| Formula | Space group | Theory | Result |
|---|---|---|---|
| orthorhombic Ba-Zn-Ga compound Ba3ZnGa4 | Pmmn, orthorhombic | r²SCAN | electrons per atom (filled shells, Ga 4p) 2.8; band centre from the Fermi level (filled shells, Ga 4p) -2.02 eV |
| LaCuZnIn | F-43m | r²SCAN | electrons per atom (filled shells, Zn 3d) 9.9; band centre from the Fermi level (filled shells, Zn 3d) -7.76 eV; electrons per atom (filled shells, In 5s) 1.2; band centre from the Fermi level (filled shells, In 5s) -5.96 eV; electrons per atom (filled shells, In 5p) 2.6; band centre from the Fermi level (filled shells, In 5p) -2.47 eV |
| orthorhombic K2Pd3NpS6 (potassium palladium neptunium sulfide) | Fmmm, orthorhombic | r²SCAN | mean Bader charge (K) 0.86 e; mean Bader charge (Pd) 0.28 e; mean Bader charge (Np) 1.98 e; mean Bader charge (S) -0.76 e |
| rhombohedral K3GdBr3Cl3 | R3, rhombohedral | r²SCAN+rVV10 shifted to the HSE06 gap | onset of direct absorption at 1 per μm 6.05 eV; calculated onset above band gap 0.06 eV; onset of direct absorption at 10 per μm 7.23 eV; direct absorption at 589 nm 0.00 per μm; efficiency of an ideal solar cell 0.5 μm thick by direct absorption 0.0 % |
| Ti5C4N | Immm | r²SCAN | plasma frequency 4.40 eV; rms Fermi velocity 6.31 ×10⁵ m/s; resistivity times mean free path 16.5 ×10⁻¹⁶ Ω m²; lowest plasma frequency 3.89 eV; highest plasma frequency 4.90 eV; resistivity times mean free path along best axis 14.2 ×10⁻¹⁶ Ω m² |
| tetragonal La-Au-Ga-Al compound La5AuGa4Al15 | I4mm, tetragonal | r²SCAN | electrons per atom (filled shells, Ga 4s) 1.0; band centre from the Fermi level (filled shells, Ga 4s) -7.20 eV; electrons per atom (filled shells, Ga 4p) 2.3; band centre from the Fermi level (filled shells, Ga 4p) -3.31 eV; electrons per atom (filled shells, Al 3p) 2.1; band centre from the Fermi level (filled shells, Al 3p) -3.56 eV |
| Ti2NiGe2 | C2/m | r²SCAN | resistivity times mean free path along worst axis 27.2 ×10⁻¹⁶ Ω m²; spin polarisation of current 9 % |
| SrMnAsF | P4/nmm | r²SCAN | volume 19.4 Å³/atom |
| tetragonal Ba2SrInO (barium strontium indium oxide) | P4/mmm, tetragonal | r²SCAN+rVV10 | net magnetic moment 0.00 μB/atom |
| orthorhombic Y-Rh-Zn compound Y6Rh2Zn | Immm, orthorhombic | r²SCAN | formation energy -0.52 eV/atom |
| monoclinic Na3CoF6 (sodium cobalt fluoride) | P2_1/c, monoclinic | r²SCAN+U | net magnetic moment 0.00 μB/atom |
| orthorhombic K-Al-Bi compound K3Al2Bi3 | Cmcm, orthorhombic | r²SCAN shifted to the HSE06 gap+SOC | calculated onset above band gap 0.22 eV; onset of direct absorption at 10 per μm 1.44 eV; direct absorption at 589 nm 31 per μm; efficiency of an ideal solar cell 0.5 μm thick by direct absorption 16.5 % |